First-principles data

C$_{7}$H$_{12}$ClNO$_{6}$ (space group P$\bar{1}$) | r²SCAN+rVV10 shifted to the HSE06 gap | refractive index for 589 nm light polarised at an angle of 39° to the b-axis 1.53 | RI at 589 nm (vibration direction 37° from a) 1.82 | n(589 nm) at 21° from c 1.97
CsCaI$_{2}$Cl (space group P4/mmm) | r²SCAN shifted to the HSE06 gap+SOC | RI at 589 nm (polarization ⊥ c) 1.85 | refractive index n$_{c}$ at 589 nm 1.79
La3MgTi4O12 (space group P1) | r²SCAN+U shifted to the HSE06 gap | RI at 589 nm (vibration direction 40° from a) 2.26 | n(589 nm) at 9° from c 2.56 | refractive index for 589 nm light polarised at an angle of 38° to the b-axis 2.60
LiScCr2O8 (space group I-4m2) | r²SCAN shifted to the HSE06 gap | RI at 589 nm (polarization ⊥ c) 2.32 | refractive index n$_{c}$ at 589 nm 2.46